We ran r²SCAN on nitrogen-doped ZnO with a dopant concentration of 10^15.4 cm⁻³, grown at 600 °C with anion share 1 and a hydrogen partial pressure of 10^0 bar (remark: hydrogen from H2 or its compound with the anion, whichever gives it the lower chemical potential) and found that its Fermi level at 300 K is 0.994 eV and its supersaturation is 2.81 eV.